| Formula | Space group | Functional | Magnitude of the Fe spin magnetic moment with spin-orbit coupling [μB] |
|---|---|---|---|
| La2FeIr3As4 | P-4m2 | DFT-r2SCAN | 2.84 |